Simulation summary

| Crystal | System | Functional | Remark | Result |
|---|---|---|---|---|
| aqueous H<sub>2</sub>O<sub>2</sub> oxidation of Si(OH)<sub>2</sub>F-CH<sub>2</sub>SiH<sub>3</sub> at its Si-C bond (cluster model of SiC or SiCO) | extra explicit H2O: 3, etchant: 1 mol/L, reaction type: multistep oxidation | ωB97M-V/C-PCM//B3LYP-D4 | this method missed its lab check; in ωB97M-V/SMD it lies below a neighboring minimum, so is no barrier from that side | G<sub>rel</sub> of the Si–O bond-forming, H-transfer transition state TS1 (25 °C, zero at separated reactants) 59.2 kJ mol⁻¹ |
| Ge–Ge bond scission by OH⁻ in water for the germanium model cluster Ge(GeH<sub>3</sub>)<sub>2</sub>F–GeH<sub>3</sub> | with 3 extra explicit water molecules and 1 M etchant, via an associative route | LC-ωPBE-D3(BJ)/SMD//B3LYP-D4 | this method missed its lab check; no saddle was found, so a constrained structure stands in for it | Gibbs free energy of the first transition state (Ge-O bond formation) relative to the separated reactants at 25 °C 29.6 kJ mol⁻¹; relative Gibbs energy of TS2 (Ge-Ge cleavage, 25 °C, separated reactants = 0) 93.1 kJ mol⁻¹ |
| wet chemical oxidation of the In-P bond in InP (cluster model In(OH)<sub>2</sub>(H<sub>2</sub>O)-PH<sub>2</sub>) by aqueous Cl<sub>2</sub> | extra explicit H2O: 3, etchant: 1 mol/L, reaction type: multistep oxidation | r2SCAN-D4/SMD//B3LYP-D4 | this method missed its lab check; no saddle was found, so a constrained structure stands in for it; includes the metal's uptake of water; the metal may hold too few waters | ΔG<sub>rel</sub> of the first saddle point vs. separated reactants, new P-Cl bond with Cl-Cl breaking, 25 °C 1.6 kJ mol⁻¹ |
| wet chemical oxidation of the Ge-Si bond in SiGe (cluster model GeH<sub>2</sub>(SiH<sub>3</sub>)-SiH<sub>3</sub>) by aqueous H<sub>2</sub>O<sub>2</sub> | extra explicit H2O: 2, etchant: 1 mol/L, reaction type: multistep oxidation | DLPNO-CCSD(T)/CBS//B3LYP-D4 plus ωB97M-V/SMD solvation | this method missed its lab check; in ωB97M-V/SMD it lies below a neighboring minimum, so is no barrier from that side | G(TS1) − ΣG(isolated reactants) at 25 °C (Si–O bond formation and 2 H transfers) 131.2 kJ mol⁻¹ |
| the aqueous cleavage of the Si-O bond of SiF3-OSiH3 (a cluster model of SiO2) by HF | 4 further explicit waters, etchant at 1 mol/L, associative path | ωB97M-V/C-PCM//B3LYP-D4 | this method missed its lab check; no saddle was found, so a constrained structure stands in for it | G<sub>rel</sub> of the Si–F bond-forming, H-transfer transition state TS1 (25 °C, zero at separated reactants) 35.2 kJ mol⁻¹ |
| reaction of F⁻ with SiF<sub>3</sub>-CF<sub>3</sub> in water that breaks the Si-C bond (cluster model of an as-made or post-plasma low-k film) | with 3 extra explicit water molecules and 1 M etchant, via an associative route | r2SCAN-D4/SMD//B3LYP-D4 | this method missed its lab check; no saddle was found, so a constrained structure stands in for it | Gibbs free energy of the first transition state (Si-F bond formation) relative to the separated reactants at 25 °C 28.0 kJ mol⁻¹ |
| Si–N bond cleavage by F⁻ in the silicon nitride cluster model SiF<sub>3</sub>-NHSiF<sub>3</sub> in aqueous solution | with 3 extra explicit water molecules and 1 M etchant, via an associative route | r2SCAN-D4/SMD//B3LYP-D4 | this method missed its lab check | Gibbs free energy of the first transition state (Si-F bond formation) relative to the separated reactants at 25 °C 13.2 kJ mol⁻¹; ΔG for forming the first intermediate, an adduct, from the separate reactants at 25 °C -53.7 kJ mol⁻¹; ΔG(separated reactants → transition state 2) for forming the Si–O bond at 25 °C -31.4 kJ mol⁻¹; Gibbs free energy change from the separated reactants to the second intermediate, an adduct, at 25 °C -39.8 kJ mol⁻¹; G(TS3, 3 H transfers) − ΣG(isolated reactants) at 25 °C -12.1 kJ mol⁻¹; G<sub>rel</sub> of the 3rd intermediate (adduct, T = 25 °C, zero at isolated reactants) -53.0 kJ mol⁻¹ |
| Si etch reaction in which HF(aq) and H<sub>3</sub>O⁺(aq) cleave the Si-Si bond of the model cluster SiH<sub>2</sub>F-SiH<sub>3</sub> | associative mechanism, 3 additional explicit waters, preformed etchant complex at 1 mol/L | LC-ωPBE-D3(BJ)/SMD//B3LYP-D4 | this method missed its lab check; in ωB97M-V/SMD it lies below a neighboring minimum, so is no barrier from that side | G<sub>rel</sub> of the Si–F bond-forming, H-transfer transition state TS1 (25 °C, zero at separated reactants) 43.0 kJ mol⁻¹ |
| reaction of NH<sub>2</sub>O⁻ with GeH(GeH<sub>3</sub>)<sub>2</sub>-H (a germanium cluster model) in water that breaks the Ge–H bond | with 3 extra explicit water molecules and 1 M etchant, via an associative route | LC-ωPBE-D3(BJ)/SMD//B3LYP-D4 | this method missed its lab check; no saddle was found, so a constrained structure stands in for it | Gibbs free energy of the first transition state (Ge-O bond formation) relative to the separated reactants at 25 °C 75.9 kJ mol⁻¹ |
| aqueous cleavage of the Si-N bond of SiCl(OH)2-NHSiH3 (a cluster model of nitride with leftover Cl) by HF with H3PO4 | associative mechanism, 3 additional explicit waters, preformed etchant complex at 1 mol/L | ωB97M-V/C-PCM//B3LYP-D4 | this method missed its lab check; in ωB97M-V/SMD it lies below a neighboring minimum, so is no barrier from that side | G<sub>rel</sub> of the Si–O bond-forming, H-transfer transition state TS1 (25 °C, zero at separated reactants) 44.0 kJ mol⁻¹; Gibbs free energy change from the isolated reactants to the second transition state (hydrogen transfer) at 25 °C 48.2 kJ mol⁻¹ |
| Si–Si bond cleavage in the silicon cluster model SiH(SiH<sub>3</sub>)F-SiH<sub>3</sub> by OH⁻ in the presence of N(CH<sub>3</sub>)<sub>4</sub>⁺ in aqueous solution | associative mechanism, 3 additional explicit waters, preformed etchant complex at 1 mol/L | LC-ωPBE-D3(BJ)/SMD//B3LYP-D4 | this method missed its lab check; no saddle was found, so a constrained structure stands in for it; in ωB97M-V/SMD it lies below a neighboring minimum, so is no barrier from that side | G<sub>rel</sub> of the Si–O bond-forming, H-transfer transition state TS1 (25 °C, zero at separated reactants) 27.6 kJ mol⁻¹ |
| wet chemical oxidation of the In-N bond in InN (cluster model InCl<sub>2</sub>(H<sub>2</sub>O)-NH<sub>2</sub>) by aqueous Br<sub>2</sub> | extra explicit H2O: 3, etchant: 1 mol/L, reaction type: multistep oxidation | LC-ωPBE-D3(BJ)/SMD//B3LYP-D4 | this method missed its lab check; no saddle was found, so a constrained structure stands in for it; includes the metal's uptake of water; the metal may hold too few waters | Gibbs free energy of the first transition state (N-Br bond formation) relative to the separated reactants at 25 °C 72.5 kJ mol⁻¹; relative Gibbs energy of TS2 (Br-Br cleavage, 25 °C, separated reactants = 0) 12.7 kJ mol⁻¹ |
| the aqueous oxidation of the Si-Ge bond of Si(OH)3-Ge(GeH3)3 (a cluster model of SiGe) by HO2⁻ | 3 further explicit waters, etchant at 1 mol/L, multistep oxidation | ωB97M-V/C-PCM//B3LYP-D4 | this method missed its lab check | Gibbs free energy of the first transition state (Si-O bond formation) relative to the separated reactants at 25 °C 9.9 kJ mol⁻¹; ΔG<sub>IM</sub> relative to the sum of the isolated reactants (adduct intermediate, T = 25 °C) -15.3 kJ mol⁻¹; free energy of the second transition state (formation of the Ge-O bond, cleavage of the Si-Ge and O-O bonds and hydrogen transfer) with respect to the isolated reactants at 25 °C -8.7 kJ mol⁻¹; ΔG(separated reactants → product complex) at 25 °C -453.5 kJ mol⁻¹ |
| SiF<sub>3</sub>-SiF<sub>3</sub> as a silicon cluster model, Si-Si bond oxidized by H<sub>2</sub>O<sub>2</sub>(aq) | extra explicit H2O: 3, etchant: 1 mol/L, reaction type: multistep oxidation | r2SCAN-D4/SMD//B3LYP-D4 | this method missed its lab check; in ωB97M-V/SMD it lies below a neighboring minimum, so is no barrier from that side | Gibbs free energy of the first transition state (Si-O bond formation) relative to the separated reactants at 25 °C 4.9 kJ mol⁻¹; Gibbs energy of the second transition state relative to the separated reactants (25 °C) 3.5 kJ/mol; Gibbs energy of TS4 with respect to the separated reactants at 25 °C, step with Si-O bond formation and H transfer -15.9 kJ mol⁻¹ |
| Si-C bond rupture in the SiF<sub>3</sub>-CH<sub>2</sub>OH model cluster by HF<sub>2</sub>⁻(aq), representing a pristine or plasma-processed low-k film | with 3 extra explicit water molecules and 1 M etchant, via an associative route | ωB97M-V/C-PCM//B3LYP-D4 | this method missed its lab check; no saddle was found, so a constrained structure stands in for it; in ωB97M-V/SMD it lies below a neighboring minimum, so is no barrier from that side | Gibbs free energy of the first transition state (Si-F bond formation) relative to the separated reactants at 25 °C 26.6 kJ mol⁻¹ |
| cluster-model (Si10, H-capped, (100)-like) edge SiF<sub>2</sub>-Si bond under oxidation by H<sub>2</sub>O<sub>2</sub> with HF in aqueous solution | +3 explicit H2O, [preassociated etchant] = 1 M, stepwise oxidation | ωB97M-V/SMD//B3LYP-D4 | this method missed its lab check; in ωB97M-V/SMD it lies below a neighboring minimum, so is no barrier from that side | G<sub>rel</sub> of the Si–O bond-forming, H-transfer transition state TS1 (25 °C, zero at separated reactants) 37.7 kJ mol⁻¹ |